Task: estimate the r²SCAN+rVV10 result for one Na atom on free-standing pristine monolayer 1H-WSe2, at 2% biaxial tension (where it lands) (remark: the spin state depends on the k-mesh).
Answer: Hirshfeld moment of Na 0.00 μB and net spin moment 1 μB